Simulation summary

According to DFT (r2SCAN), Al6CaFe6 (Immm) has a smallest iron–iron separation d_min of 2.49 Å, a shortest Fe–Al distance of 2.53 Å and a shortest Ca–Al distance of 2.87 Å. According to DFT (r2SCAN), Fe2Sn2Sr (Pmmn) has a shortest Fe–Sn distance of 2.65 Å and a shortest Sr–Fe distance of 3.40 Å. At the r²SCAN+rVV10 level, Br4GaIn2Tl (P2/m) shows a shortest Ga–Br distance of 3.16 Å, a shortest In–Br distance of 3.23 Å and a shortest Tl–Br distance of 3.25 Å. At the DFT (r2SCAN) level, AgLaSc2 (P4mm) shows a shortest Sc–Ag distance of 2.88 Å, a smallest scandium–scandium separation d_min of 3.22 Å and a shortest La–Ag distance of 3.37 Å. At the DFT (r2SCAN) level, Y3Mg3PdCuAu (P-6) shows a shortest Mg–Cu distance of 2.69 Å, a shortest Mg–Au distance of 2.94 Å, a shortest Mg–Pd distance of 2.96 Å and a shortest Y–Pd distance of 2.99 Å. At the DFT (r2SCAN) level, BMg2Pd6 (P4/mmm) shows a shortest Pd–B distance of 2.02 Å, a smallest palladium–palladium separation d_min of 2.75 Å and a shortest Mg–Pd distance of 2.77 Å. At the r²SCAN+rVV10 level, C4H6O3 (P21/c) shows a shortest C–H distance of 1.09 Å and a shortest C–O distance of 1.22 Å. According to DFT (r2SCAN), In2ScZr9 (P4/mmm) has a smallest zirconium–zirconium separation d_min of 3.14 Å, a shortest Sc–Zr distance of 3.17 Å and a shortest Zr–In distance of 3.17 Å.